With r²SCAN, we obtain for Cu [Fm-3m, #225] (uniaxial strain ∥ [001]: +1%) a basal-plane ρλ of 6.583 10⁻¹⁶ Ω m², a ρλ along the c-axis of 6.557 10⁻¹⁶ Ω m², an E_strained − E_unstrained of 0.146 meV atom⁻¹ and a tension-positive uniaxial stress of 0.632 GPa.

With r2SCAN+D3(BJ), we obtain for Hf2SnN [R3m, #160] a basal-plane ρλ of 10.16 10⁻¹⁶ Ω m² and a ρλ along the c-axis of 33.64 10⁻¹⁶ Ω m².

With r²SCAN, we obtain for LaPtNiSi [R3m, #160] a basal-plane ρλ of 10.43 10⁻¹⁶ Ω m² and a ρλ along the c-axis of 31.11 10⁻¹⁶ Ω m².

Calculations on face-centered cubic Ag (+3% biaxial (111) strain at constant perpendicular cell length) with LDA yield a basal-plane ρλ of 8.920 10⁻¹⁶ Ω m² and a ρλ along the c-axis of 8.681 10⁻¹⁶ Ω m².

Calculations on Pt2Cu [I4/mmm, #139] with PBEsol yield a basal-plane ρλ of 5.027 10⁻¹⁶ Ω m² and a ρλ along the c-axis of 7.785 10⁻¹⁶ Ω m².

With r²SCAN, we obtain for BaCuGe [P-6m2, #187] a basal-plane ρλ of 12.42 10⁻¹⁶ Ω m².

With r2SCAN+rVV10, we obtain for IrAu3 [I4/mmm] a basal-plane ρλ of 10.61 10⁻¹⁶ Ω m² and a ρλ along the c-axis of 13.57 10⁻¹⁶ Ω m².

With r2SCAN+rVV10, we obtain for Rh2CuAl [P4/mmm, #123] a basal-plane ρλ of 8.611 10⁻¹⁶ Ω m² and a ρλ along the c-axis of 7.035 10⁻¹⁶ Ω m².

Calculations on PdAu [R-3m, #166] with LDA yield a basal-plane ρλ of 7.967 10⁻¹⁶ Ω m² and a ρλ along the c-axis of 12.87 10⁻¹⁶ Ω m².

With PBEsol, we obtain for BaAlAu2Ga [I-4m2] a basal-plane ρλ of 9.440 10⁻¹⁶ Ω m², a ρλ along the c-axis of 24.00 10⁻¹⁶ Ω m², a ν (Hill average) of 0.361, a speed of sound (longitudinal, polycrystalline) of 3.261 km/s, a polycrystalline transverse sound velocity of 1.519 km/s and a θD^el of 180.8 K.

Calculations on La2ZnO2 [I4/mmm] with PBEsol yield a basal-plane ρλ of 14.28 10⁻¹⁶ Ω m², a ν (Hill average) of 0.328, a speed of sound (longitudinal, polycrystalline) of 3.833 km/s, a polycrystalline transverse sound velocity of 1.938 km/s and a θD^el of 233.7 K.

Calculations on ScIrGa [P-6m2, #187] with r²SCAN yield a basal-plane ρλ of 9.363 10⁻¹⁶ Ω m² and a ρλ along the c-axis of 38.52 10⁻¹⁶ Ω m².

With PBEsol, we obtain for Zr2CSn [R-3m] (on the lattice of Ti2CSn) a basal-plane ρλ of 12.63 10⁻¹⁶ Ω m² and a ρλ along the c-axis of 16.44 10⁻¹⁶ Ω m².

With r²SCAN, we obtain for RhPt [P4/nmm, #129] a basal-plane ρλ of 4.125 10⁻¹⁶ Ω m² and a ρλ along the c-axis of 5.933 10⁻¹⁶ Ω m².

Calculations on NbRh2Cu [P4/mmm] (on the lattice of ZrRh2Cu) with r²SCAN yield a basal-plane ρλ of 21.61 10⁻¹⁶ Ω m² and a ρλ along the c-axis of 24.59 10⁻¹⁶ Ω m².

With PBEsol, we obtain for Zr2Au3Ag [P4mm, #99] a basal-plane ρλ of 27.75 10⁻¹⁶ Ω m², a ρλ along the c-axis of 59.24 10⁻¹⁶ Ω m² and a ν (Hill average) of 0.400.

Calculations on TiV2CN2 [I4mm] with PBEsol yield a basal-plane ρλ of 5.049 10⁻¹⁶ Ω m², a ρλ along the c-axis of 30.78 10⁻¹⁶ Ω m², a ν (Hill average) of 0.241, a speed of sound (longitudinal, polycrystalline) of 9.830 km/s, a polycrystalline transverse sound velocity of 5.741 km/s and a θD^el of 916.0 K.

With OFR2, we obtain for bcc Mo (+1.6% biaxial (111) strain at constant perpendicular cell length) a basal-plane ρλ of 6.282 10⁻¹⁶ Ω m², a ρλ along the c-axis of 6.348 10⁻¹⁶ Ω m², an E_strained − E_unstrained of 14.27 meV atom⁻¹ and a mean in-plane stress σ∥ (positive = tensile) of 9.297 GPa.

With PBEsol, we obtain for Sc2PC [R-3m, #166] a basal-plane ρλ of 10.39 10⁻¹⁶ Ω m², a ν (Hill average) of 0.286, a speed of sound (longitudinal, polycrystalline) of 7.557 km/s, a polycrystalline transverse sound velocity of 4.139 km/s and a θD^el of 556.5 K.

With r2SCAN+D3(BJ)-ATM+SOC, we obtain for CaPtN [P4/mmm, #123] a basal-plane ρλ of 147.8 10⁻¹⁶ Ω m² and a ρλ along the c-axis of 4.291 10⁻¹⁶ Ω m².

With PBEsol, we obtain for Ti4AuCu [P4/mmm] a basal-plane ρλ of 15.50 10⁻¹⁶ Ω m², a ρλ along the c-axis of 20.76 10⁻¹⁶ Ω m², a ν (Hill average) of 0.332, a speed of sound (longitudinal, polycrystalline) of 5.185 km/s, a polycrystalline transverse sound velocity of 2.599 km/s and a θD^el of 346.7 K.

With r²SCAN, we obtain for WRuAl2 [P4/mmm, #123] a basal-plane ρλ of 6.301 10⁻¹⁶ Ω m² and a ρλ along the c-axis of 16.84 10⁻¹⁶ Ω m².

With PBEsol, we obtain for TaInSe2 [P-6m2, #187] a basal-plane ρλ of 21.89 10⁻¹⁶ Ω m² and a ρλ along the c-axis of 32.92 10⁻¹⁶ Ω m².

Calculations on YNbP2 [R-3m] with r²SCAN yield a basal-plane ρλ of 17.73 10⁻¹⁶ Ω m² and a ρλ along the c-axis of 26.72 10⁻¹⁶ Ω m².

With r²SCAN, we obtain for ZrTi2Ru [P4/mmm, #123] a basal-plane ρλ of 8.584 10⁻¹⁶ Ω m² and a ρλ along the c-axis of 14.93 10⁻¹⁶ Ω m².

Calculations on Ca2Rh3P [R-3m] with PBEsol yield a basal-plane ρλ of 17.09 10⁻¹⁶ Ω m², a ρλ along the c-axis of 12.02 10⁻¹⁶ Ω m², a ν (Hill average) of 0.320, a speed of sound (longitudinal, polycrystalline) of 5.478 km/s, a polycrystalline transverse sound velocity of 2.816 km/s and a θD^el of 369.9 K.

With r²SCAN, we obtain for HfZrMoAu [P4mm, #99] (using the HfZrMoRh cell parameters) a basal-plane ρλ of 10.68 10⁻¹⁶ Ω m² and a ρλ along the c-axis of 9.259 10⁻¹⁶ Ω m².

Calculations on RhCu5 [R32] with PBEsol yield a basal-plane ρλ of 10.30 10⁻¹⁶ Ω m², a ρλ along the c-axis of 11.39 10⁻¹⁶ Ω m², a ν (Hill average) of 0.355, a speed of sound (longitudinal, polycrystalline) of 5.172 km/s, a polycrystalline transverse sound velocity of 2.452 km/s and a θD^el of 360.6 K.

Calculations on Sc3C [R-3m, #166] with r²SCAN yield a basal-plane ρλ of 12.65 10⁻¹⁶ Ω m² and a ρλ along the c-axis of 24.60 10⁻¹⁶ Ω m².

Calculations on MgV2Rh3 [P4/mmm, #123] with PBEsol yield a basal-plane ρλ of 6.571 10⁻¹⁶ Ω m², a ρλ along the c-axis of 10.98 10⁻¹⁶ Ω m², a ν (Hill average) of 0.312, a speed of sound (longitudinal, polycrystalline) of 5.709 km/s, a polycrystalline transverse sound velocity of 2.987 km/s and a θD^el of 414.8 K.

With LDA, we obtain for SiP [I4mm] a basal-plane ρλ of 7.368 10⁻¹⁶ Ω m² and a ρλ along the c-axis of 52.27 10⁻¹⁶ Ω m².

Calculations on L10 PdCd with r²SCAN yield a basal-plane ρλ of 14.58 10⁻¹⁶ Ω m² and a ρλ along the c-axis of 8.422 10⁻¹⁶ Ω m².